At the r2SCAN0 level, GaAl2In2ScN6 (space group Cm, #8) (remark: doubtful: it includes the strain energy of another functional's geometry) shows a ΔH_mix relative to ScIn2Ga3N6 (Cm) and ScIn2Al3N6 (Cm) of -5.727 meV atom⁻¹.